Sn4Hg2S3Te3 [Pm, No. 6], at 4 GPa by HSE06 => theoretical band gap 0.76 eV